Simulation summary

BeSiSb2 [I-42d]
functional: r2SCAN with spin–orbit coupling
valence split off energy: 0.59 eV
valence spin splitting: 0.00 meV
valence spin splitting coefficient α: 0.11 eV Å
conduction spin splitting: 0.00 meV